Computed values

With HSE06, we obtain for Sr/Nb co-substituted Pca2₁ ZrO2 (Sr on 3.12% of cation sites, Nb on 6.25% of cation sites) (zero stress, single Zr29Nb2SrO64 SQS, single domain, axis 1 ∥ long axis, axis 3 ∥ P (fluorite reference)) (remark: not checked against measurements) a stiffness tensor element c11 of 314 GPa, a stiffness tensor element c22 of 382 GPa, a stiffness tensor element c33 of 376 GPa, a stiffness tensor element c23 of 124 GPa, a stiffness tensor element c13 of 88 GPa and a stiffness tensor element c12 of 119 GPa.

With HSE06, we obtain for polar orthorhombic (space group No. 29) HfO2 co-substituted with La (12.5% of cation sites) and Si (6.25% of cation sites) plus compensating O-site vacancies (3.12% of O sites) (zero stress, single Hf26La4Si2O62 SQS, single domain, axis 1 ∥ long axis, axis 3 ∥ P (fluorite reference)) (remark: not checked against measurements) a stiffness tensor element c11 of 284 GPa, a stiffness tensor element c22 of 346 GPa, a stiffness tensor element c33 of 330 GPa, a stiffness tensor element c23 of 127 GPa, a stiffness tensor element c13 of 89 GPa and a stiffness tensor element c12 of 129 GPa.

With r²SCAN+rVV10, we obtain for polar orthorhombic (Pca21) HfO2 with Ba on 6.25% of the cation sites and compensating vacancies on 3.12% of the O sites (Hf30Ba2O62 SQS (one configuration), (111) film, in-plane strain +2% biaxial, single domain, long axis labelled 1, polarization axis labelled 3 with its sense taken from the fluorite parent) (remark: not checked against measurements) a stiffness tensor element c11 of 281 GPa, a stiffness tensor element c22 of 344 GPa, a stiffness tensor element c33 of 365 GPa, a stiffness tensor element c23 of 108 GPa, a stiffness tensor element c13 of 86 GPa and a stiffness tensor element c12 of 99 GPa.

Calculations on Ga/P co-substituted Pca2₁ Hf0.5Zr0.5O2 (Ga on 6.25% of cation sites, P on 6.25% of cation sites) (zero stress, single Hf14Zr14Ga2P2O64 SQS, single domain, axis 1 ∥ long axis, axis 3 ∥ P (fluorite reference)) with r²SCAN+rVV10 (remark: not checked against measurements) yield a stiffness tensor element c11 of 304 GPa, a stiffness tensor element c22 of 329 GPa, a stiffness tensor element c33 of 338 GPa, a stiffness tensor element c23 of 134 GPa, a stiffness tensor element c13 of 111 GPa and a stiffness tensor element c12 of 118 GPa.

With LDA, we obtain for HfO2 (polar orthorhombic, No. 29) doped with Al on 6.25% of cation sites and H on 3.12% of anion sites (zero stress, single Hf30Al2O62H2 SQS, single domain, axis 1 ∥ long axis, axis 3 ∥ P (fluorite reference)) (remark: not checked against measurements) a stiffness tensor element c11 of 390 GPa, a stiffness tensor element c22 of 394 GPa, a stiffness tensor element c33 of 378 GPa, a stiffness tensor element c23 of 133 GPa, a stiffness tensor element c13 of 124 GPa and a stiffness tensor element c12 of 155 GPa.